Calculations on orthorhombic Ta2Nb4AsP5 [#44] (+1.5% isotropic strain within the (001) plane) with DFT-PBEsol yield a cell length a of 3.377 Å, a unit-cell parameter b of 3.392 Å, a unit-cell edge length c of 33.57 Å, a calculated density of 8.321 g cm⁻³, an average nearest-neighbor distance of 2.531 Å and a distance from niobium to the closest atom in its first coordination shell of 2.517 Å.
With DFT-PBE, we obtain for Tm3FeCo2Si6 [Immm] a cell length a of 5.245 Å, a unit-cell parameter b of 7.923 Å and a unit-cell edge length c of 17.75 Å.
Experimentally, unstrained Mn2As (C38, P4/nmm) has a = 3.785, c = 6.265 Å. Calculations on tetragonal dimanganese arsenide [#129] (+2.4% uniaxial deformation along [110]) with DFT-PBEsol yield a cell length a of 3.586 Å, a unit-cell edge length c of 6.198 Å, a calculated density of 7.705 g cm⁻³, an average nearest-neighbor distance of 2.407 Å, a distance from manganese to the closest atom in its first coordination shell of 2.401 Å and a longest Mn bond length in the first coordination shell of 3.168 Å.
Calculations on Ag5CuSn2 [Pm] with DFT (LDA) yield a cell length a of 4.983 Å, a unit-cell parameter b of 4.627 Å, a unit-cell edge length c of 5.868 Å, a calculated density of 10.31 g cm⁻³, an average nearest-neighbor distance of 2.815 Å and a β (conventional cell) of 90.35 °.
Calculations on orthorhombic InGa2As3 [#44] with DFT-PBEsol yield a cell length a of 4.098 Å, a unit-cell parameter b of 12.29 Å, a unit-cell edge length c of 5.806 Å, a calculated density of 5.439 g cm⁻³, an average nearest-neighbor distance of 2.476 Å and a distance from gallium to the closest atom in its first coordination shell of 2.449 Å.
Calculations on BaSnN3 [Pm-3m] (at 1.5 GPa) with DFT-PBE yield a cell length a of 4.275 Å, a calculated density of 6.335 g cm⁻³, an average nearest-neighbor distance of 2.315 Å, a distance from nitrogen to the closest atom in its first coordination shell of 2.138 Å, a longest N bond length in the first coordination shell of 2.138 Å and a volume change of -1.357 %.
With PBE+D3(BJ), we obtain for rhombohedral BiSbTe3 [#160] a cell length a of 4.322 Å, a unit-cell edge length c of 29.97 Å, a calculated density of 7.331 g cm⁻³, an average nearest-neighbor distance of 3.058 Å, a distance from tellurium to the closest atom in its first coordination shell of 3.007 Å and a longest Te bond length in the first coordination shell of 3.228 Å.
Calculations on trigonal CrTiHfN3 [#156] (+1% isotropic strain within the (0001) plane) with DFT-PBE yield a cell length a of 3.124 Å, a unit-cell edge length c of 7.209 Å, a calculated density of 8.733 g cm⁻³, an average nearest-neighbor distance of 2.143 Å, a distance from titanium to the closest atom in its first coordination shell of 2.147 Å and a longest Ti bond length in the first coordination shell of 2.197 Å.